First-principles data

| Formula | Space group | Functional | Calculated bandgap energy [eV] |
|---|---|---|---|
| Ce1 O6 Pt1 Sr2 | No. 14 | HSE06 | 3.18 |
| C₁₂H₉EuN₂O₈ | No. 9 | r2SCAN+rVV10 | 0.06 |
| Pt3 Si1 Y2 | No. 166 | r²SCAN | 0.00 |
| Ca2ZnAsP | Cmc21 | HSE06 | 1.61 |